Computed values

When Sr₂MgV₂O₈ (strontium magnesium vanadium oxide) (R3̄m, No. 166) is calculated with PET-OMat-S (machine-learned potential) (remark: doubtful: the cell and its end members may not have kept one structure), the energy of mixing from Sr3V2O8 and Mg3V2O8 in the R-3m structure is 94.47 meV/atom.

We ran PBEsol+U on SrMg2V2O8 (R3m) (remark: doubtful: it includes the strain energy of another functional's geometry) and found that its energy of mixing from Sr3V2O8 and Mg3V2O8 in the R-3m structure is 109.3 meV/atom.